DFT results

PBE0@PBE predicts that InNa5Se2S2 (P2_1) (+0.5% uniaxial strain along [001]) has a calculated band gap of 3.36 eV.
optB86b-vdW predicts that HfGeO4 (hafnium germanate) (I4_1md) has a conduction-band effective mass of 0.33 m_e.